1. a Si dangling bond (backed by two N and one O) with added CH3 near the interface of Si4O5N2 on Si(001), 1.9 Å into the amorphous Si4O5N2 from interface 1: HSE06 hybrid DFT (remark: one site in one model; shallow levels aren't counted; a lower structure may be missing) stable charge state throughout the Si band gap 0.00 e
2. beta-Ga2O3 (C2/m), S on O's site, charge +1, spin 1/2, on the O site with 3 Ga at a mean 1.91 Å, about C1 symmetry, nucleus: Ga with 6 O at 1.92 to 2.06 Å, 3.25 Å from the atom with the most spin: DD-PBE0 on HSE06 geometries (remark: this charge is never the stable one; the isotropic part lacks core polarization) ⁶⁹Ga isotropic hyperfine coupling -22.8 MHz, ⁶⁹Ga anisotropic hyperfine parameter b (A∥ = a + 2b) -0.38 MHz
3. surface reaction Al(C$_2$H$_5$)F$_2$_ads → AlF$_2$_ads + C$_2$H$_5$_ads on Ni$_2$Al$_3$(10$\bar{1}$1), Al termination: rev-vdW-DF2 Al-C separation at the saddle point for the dissociating bond 2.52 angstrom, transition-state imaginary-mode wavenumber with immobile slab atoms, sign dropped 32 cm-1, net adsorbate charge at the transition state from Bader analysis -1.45 e, ΔZPE‡ (forward) -0.03 eV
4. hexagonal GaN, complex formed by a native nitrogen interstitial and a manganese atom occupying a gallium lattice site, charge 0, spin 5/2, about C1 symmetry, nucleus: Ga with 4 N at 1.85 to 1.92 Å, 3.62 Å from the atom with the most spin: r2SCAN on HSE06 geometries (remark: a state with opposed spins is lower; not HSE06's ground state; the isotropic part lacks core polarization; in a test radical the isotropic part was over 25% off the all-electron value) ⁶⁹Ga isotropic hyperfine coupling -20.0 MHz, ⁶⁹Ga anisotropic hyperfine parameter b (A∥ = a + 2b) -1.32 MHz
5. HfZrO4 (Pc), Ta on Hf's site, net spin 0 μB at charge -3 and 1 μB at charge -4: DD-r2SCAN (remark: from an extrapolated curve; such values missed their lab check) energy released on relaxing charge state -4 from the equilibrium geometry of charge state -3 to its own 0.87 eV, Huang–Rhys S of the final charge state -4 after a vertical transition at the geometry of charge state -3 46
6. zinc blende GaP (F$\bar{4}$3m), phosphorus-on-gallium antisite defect, overall spin moment 1 μB when the defect charge is +1, 0 μB when it is 0: r2SCAN meta-GGA (remark: from an extrapolated curve; such values missed their lab check) energy released on relaxing charge state +1 from the equilibrium geometry of charge state 0 to its own 1.30 eV
7. amorphous InGaZnO$_4$ cooled from the melt at 270 K/ps, O atom (neighbours Zn at 1.93 Å (which has 3 O), Zn at 2.02 Å (4 O), In at 2.10 Å (5 O), In at 2.25 Å (6 O); 2.25 Å from the defect) at an O vacancy (charge +2; the missing O was bonded to 1 In and 3 Zn; nearest metals Zn at 1.9 Å, Zn at 2.1 Å, In at 2.6 Å, Zn at 2.9 Å and Ga at 3.3 Å), spectral broadening 1 eV, measured ZnO peak used as the energy calibration standard: r2SCAN with half a core hole (remark: such values missed their lab check; a learned potential made the glass; includes a lasting rearrangement of the glass) X-ray absorption onset E$_{onset}$ at the O K edge (0.25 Mb criterion) 531.81 eV, O K-edge XAS centroid (528–548 eV) 538.57 eV, E$_{peak}$ (O K-edge XAS, peak 1 of 5) 533.4 eV, O K-edge absorption peak energy (2nd of 5 peaks) 535.3 eV, energy position of peak 3 of 5 in the O K-edge absorption spectrum 537.5 eV, energy position of peak 4 of 5 in the O K-edge X-ray absorption near-edge structure 540.0 eV
8. SiH$_3$N(CH$_3$)$_2$ on the Co/Si-terminated (100) surface of CoSi at an initial N(CH$_3$)$_2$ coverage of 3.4 nm⁻², periodic surface cell of 1.17 square nanometres: RPBE//rev-vdW-DF2 (remark: the same calculation in rev-vdW-DF2 missed its lab check on clean surfaces; the layer rearranges into a higher form than its reference, and a lower one may exist; it may split as it lands) E$_{ads}$ (negative if bound) 0.75 eV
9. CH$_3$CH$_2$OH adsorbed on the MeCp-precovered Rh(111) surface (1.9 MeCp/nm²), periodic surface cell of 1.57 square nanometres: rev-vdW-DF2 (remark: this method missed its lab check on clean surfaces) E$_{ads}$ (negative if bound) -0.63 eV
10. h-BN (P6$_3$/mmc), complex formed by a carbon atom occupying a boron lattice site and an aluminum atom occupying a boron lattice site, at the measured lattice, charge 0, spin 1/2, about C1 symmetry, nucleus: B with 3 N at 1.43 to 1.44 Å, 2.47 Å from the atom with the most spin: HSE06 hybrid DFT nuclear quadrupole coupling constant of ¹¹B 3.50 MHz, η$_{EFG}$ 0.05, Voronoi spin population of the atom 0.033 electrons, local s-channel spin population (PAW-sphere projection) 0.001 electrons, site-projected net spin of p character (PAW sphere) 0.017 electrons
11. solid Re(C10H15)(CO)3 (C10H15 has SMILES CC1=C(C)CC(C)=C(C)[CH-]1), molecular crystal, space group P21/c, 4 formula units per primitive cell, hypothetical packing copied from the Mn analogue: rev-vdW-DF2 average length of the Re–C bonds 2.182 angstrom, min. intermol. O-H dist. 2.48 angstrom, smallest intermolecular C–C separation 3.36 angstrom, min. intermol. O-C dist. 3.13 angstrom, min. intermol. Re-C dist. 4.35 angstrom
12. bilayer of H-MoSTe (Te-Mo-S from the bottom) on H-MoSTe (S-Mo-Te from the bottom) in AbA BcB stacking, stacking order: bottom → top, anions: uppercase: DFT-LDA (remark: not checked against measurements) calculated band gap 0.95 eV